Calculated properties

Ba$_3$EuPa$_2$O$_9$ in C2, No. 5 was studied in r2SCAN, where its average QTAIM charge of Ba equals 1.57 e, its average QTAIM charge of Eu equals 1.68 e, its average QTAIM charge of Pa equals 2.86 e and its average QTAIM charge of O equals -1.35 e.
Within r2SCAN+rVV10, La$_4$AsP$_2$ in Cmcm, No. 63 is found to have an average QTAIM charge of La of 1.40 e, an average QTAIM charge of As of -1.83 e and an average QTAIM charge of P of -1.89 e.
Y$_2$Au$_2$Al$_3$ in C2/m, No. 12 was studied in r2SCAN, where its average QTAIM charge of Y equals 1.65 e, its average QTAIM charge of Au equals -2.63 e and its average QTAIM charge of Al equals 0.65 e.
Within r2SCAN+rVV10, Pb$_3$AtBr$_5$ in C2/m, No. 12 is found to have an average QTAIM charge of Pb of 1.17 e, an average QTAIM charge of At of -0.41 e and an average QTAIM charge of Br of -0.62 e.
Within r2SCAN, Nb$_3$B$_2$As in P6$_3$/mmc, No. 194 is found to have an average QTAIM charge of Nb of 1.37 e, an average QTAIM charge of B of -1.52 e and an average QTAIM charge of As of -1.06 e.
Sc2Rh3In2 in R-3m was studied in r2SCAN, where its average QTAIM charge of Sc equals 1.57 e, its average QTAIM charge of Rh equals -1.24 e and its average QTAIM charge of In equals 0.30 e.
Within r2SCAN, ScMg2In in Cmcm is found to have an average QTAIM charge of Sc of 1.21 e and an average QTAIM charge of In of -2.95 e.
Within r2SCAN+rVV10, C24H22Mn3N28 in C2 is found to have an average QTAIM charge of Mn of 1.53 e, an average QTAIM charge of C of 0.33 e, an average QTAIM charge of N of -0.58 e and an average QTAIM charge of H of 0.17 e.
Within r2SCAN+U, InMoO$_4$ in C2/c, No. 15 is found to have an average QTAIM charge of In of 2.05 e, an average QTAIM charge of Mo of 2.62 e and an average QTAIM charge of O of -1.17 e.
Within r2SCAN, Gd$_3$NSe$_3$ in Pnma, No. 62 is found to have an average QTAIM charge of Gd of 1.87 e, an average QTAIM charge of N of -1.72 e and an average QTAIM charge of Se of -1.30 e.
Within r2SCAN+rVV10, RbNaTl$_2$Cl$_4$ in P2/m, No. 10 is found to have an average QTAIM charge of Rb of 0.84 e, an average QTAIM charge of Na of 0.90 e, an average QTAIM charge of Tl of 0.72 e and an average QTAIM charge of Cl of -0.80 e.
Within r2SCAN, ReO2 in Pbcn is found to have an average QTAIM charge of Re of 2.16 e and an average QTAIM charge of O of -1.08 e.